{"compound": "bare Ru(0001)", "system": "reaction HfCl4 → HfCl3* + Cl* at a full inhibitor layer of imidazole (bound by imidazole → C3H3N2* + ½ H2; 4.4 per nm²), 1.57 nm² cell, gas at 10 Pa", "method": "transition-state theory on optB88-vdW//r2SCAN+rVV10", "remark": "not checked against measurements; the inhibitors move aside, over an unknown barrier; the product can fall back, so it assumes a further step that takes 1 s; with estimated vibrations", "lg(r_net / s⁻¹) per site, competing pathways excluded, T = 150 °C": -2.0, "lg(r_net / s⁻¹) per site, competing pathways excluded, T = 250 °C": -1.6, "lg(r_net / s⁻¹) per site, competing pathways excluded, T = 350 °C": -2.1}